Simulation summary

β-Si3N4(0001) with 6.0 NH2 and 6.0 NH per nm², band of the rock of CH3 bonded to N (mixed with the antisymmetric deformation of CH3 bonded to N; the highest in wavenumber of 3 such; one mode per cell) at the reacting site after the step N-Hf(NH2)(NMe2)2* + NH3 → N-Hf(NH2)2(NMe2)* + HNMe2 (earlier: Hf(NMe2)4 binds at N-H and loses NMe2 as HNMe2, then NH3 replaces the grafted group's NMe2 with NH2, releasing HNMe2), 1.5 nm² cell
functional: GGA-PBEsol
remark: not checked against measurements; another conformer than in r2SCAN+rVV10; the product may have lower forms; rough, from few k-points
infrared intensity (per cell, summed over both in-plane directions): 50 km/mol

hydroxylated (101) face of α-cristobalite SiO2 with 4.9 OH nm⁻² present as single silanols, band of the bend of OH bonded to Hf and Si (mixed with the Si-O stretch of OH bonded to Si; bend of OH bonded to Si; 2 modes per cell) at the reacting site before the step Hf-O-H* + SiH3(NiPr2) → Hf-O-SiH3* + HNiPr2 (earlier: HfCl4 binds at O-H and loses Cl as HCl, then H2O replaces the grafted group's Cl with OH, releasing HCl (three times)), 1.6 nm² cell
functional: r2SCAN+rVV10
remark: not checked against measurements
infrared intensity (per cell, field normal to the surface): 16 km/mol